Computed values

Co diffusion along the Σ3 (111)[1-10] symmetric tilt grain boundary in fcc Cu; r2SCAN meta-GGA (remark: this method missed its lab check); Em(Co_Cu–V_Cu) along [1-10]: 0.83 eV; Em(Co_Cu–V_Cu) along [11-2]: 0.83 eV
N on O's site with added H near the interface of amorphous Al2O3 on β-Ga2O3(-201), 1.1 Å into the β-Ga2O3 from interface 1; r2SCAN meta-GGA (remark: one site in one model; a metastable level in HSE06; the passivant doesn't stay bonded at the defect; includes a wider rearrangement of the stack; its depth differs with its charge; the same calculation in HSE06 missed its lab check); (+2/+1) charge-state transition level above the valence-band edge of β-Ga2O3: 0.98 eV
orthorhombic HfO2(100) slab supported on non-crystalline Al2O3, O atom (bonded to 2 Al at 1.67 to 1.68 Å with an angle of 159°; 2.4 Å into the amorphous Al2O3 from the interface) in a stack; r2SCAN ΔSCF on HSE06 geometries (remark: atoms' shifts narrowly missed their lab check; one small model of the interface); O 1s core-level shift with respect to the mean binding energy in the a-Al2O3 interior: -1.16 eV
heavily beryllium-doped BAs (F-43m, 1.1×10²¹ dopant atoms/cm³ on 3.12% of the boron sites), periodic array of neutral dopants, at the undoped r2SCAN lattice, no spin-orbit coupling; r2SCAN meta-GGA (remark: not checked against measurements); ΔE_VBM (doped minus undoped, host cores aligned): 0.132 eV; Bloch character retained by the valence band edge: 96 %; Be character of the VBM: 2.3 %; shift of the conduction band minimum on doping, referenced to the host atomic cores: 0.080 eV; spectral weight retained by the conduction band edge: 98 %; fraction of the conduction band edge state on beryllium: 0.8 %
a shorted capacitor of polar (Pca21) Hf0.5Zr0.5O2 (001) between V(110) electrodes, 8 cation planes thick, ordered alloy, bcc V strained to fit the film, abrupt single-domain model, polarization counted from cubic fluorite, polarized from bottom to top, with one O moved from the film's outermost layer into the electrode at the bottom interface, one per 79 Å², neutral cell, planes counted from the interface that the polarization points away from; r2SCAN+rVV10 (remark: not checked against measurements); shift of the local bands in cation layer 1 caused by the defect, measured from the Fermi energy: 0.06 eV; shift of the local bands in cation layer 2 caused by the defect, measured from the Fermi energy: -0.02 eV; shift of the local bands in cation layer 3 caused by the defect, measured from the Fermi energy: -0.02 eV; shift of the local bands in cation layer 4 caused by the defect, measured from the Fermi energy: -0.02 eV; shift of the local bands in cation layer 5 caused by the defect, measured from the Fermi energy: -0.01 eV; shift of the local bands in cation layer 6 caused by the defect, measured from the Fermi energy: -0.01 eV
amorphous mixed oxide of indium, gallium and zinc in the atomic proportions 2:1:3, O atom (bonded to 1 In, 2 Ga and 1 Zn at 1.89 to 2.53 Å), defect-free, quenched sample 6; r2SCAN with semicore states (remark: such values missed their lab check; a learned potential made the glass); ¹⁷O quadrupole coupling constant (C_Q): -4.24 MHz
(0001)-oriented β-Si3N4 with 6.0 NH2 and 6.0 NH surface species per nm², band of the Si-N stretch of NH2 bonded to Si (2 modes per cell) at the reacting site before the step N-H* + SiMe3Cl → N-SiMe3* + HCl, 1.5 nm² cell; r2SCAN+rVV10; mean internuclear distance r of the bonds taking part in the stretch: 1.728 Å; bond-projected interatomic force constant in Cartesian coordinates: 20.2 eV/Å²
beta-Ga2O3 (C2/m), Hf on Ga's site next to In on Ga's site, charge +1, on the Ga site with 6 O at 1.94 to 2.07 Å, atom: In with 6 O at 2.06 to 2.23 Å, part of the defect; PBEsol ΔSCF on r2SCAN geometries (remark: such values missed their lab check, which had only other elements); ΔEB(In 3d) relative to In_Ga (q = 0): 0.41 eV